## ordered Al0.25Ga0.75P0.5As0.5 in R3m
PBE results
remark: doubtful: the cell and its end members may not have kept one structure
energy of mixing from Al2PAs and Ga2PAs in the R3m structure: 5.164 meV/atom

## ordered Al0.5Ga0.5P0.5As0.5 in R3m
PBE results
remark: doubtful: the cell and its end members may not have kept one structure
energy of mixing from Al2PAs and Ga2PAs in the R3m structure: 10.22 meV/atom